First-principles data

## La₈Mg₂Al (#12)
DFT (r2SCAN) results
R at λ = 450 nm: 66 %
R at λ = 550 nm: 68 %
R at λ = 633 nm: 68 %
R at λ = 650 nm: 67 %

## NiAg2Zn5 (I4/mmm)
DFT (r2SCAN) results
R at λ = 450 nm: 60 %
R at λ = 550 nm: 57 %
R at λ = 633 nm: 57 %
R at λ = 650 nm: 58 %

## ScCoB (Pnma)
DFT (r2SCAN) results
R at λ = 450 nm: 52 %
R at λ = 550 nm: 51 %
R at λ = 633 nm: 54 %
R at λ = 650 nm: 54 %

## Sr₃AgGa₂ (#65)
DFT (r2SCAN) results
R at λ = 450 nm: 51 %
R at λ = 550 nm: 56 %
R at λ = 633 nm: 63 %
R at λ = 650 nm: 64 %

## Ti2Ni2Cu (P4/mbm)
DFT (r2SCAN) results
R at λ = 450 nm: 57 %
R at λ = 550 nm: 55 %
R at λ = 633 nm: 56 %
R at λ = 650 nm: 55 %

## Hf₄Co₃Ru (#139)
DFT (r2SCAN) results
R at λ = 450 nm: 50 %
R at λ = 550 nm: 46 %
R at λ = 633 nm: 42 %
R at λ = 650 nm: 42 %

## La₂Pd₄As₃Te (#115)
DFT (r2SCAN) results
R at λ = 450 nm: 46 %
R at λ = 550 nm: 43 %
R at λ = 633 nm: 47 %
R at λ = 650 nm: 47 %

## Sr₂FeGa₃ (#194)
DFT (r2SCAN) results
R at λ = 450 nm: 44 %
R at λ = 550 nm: 53 %
R at λ = 633 nm: 59 %
R at λ = 650 nm: 61 %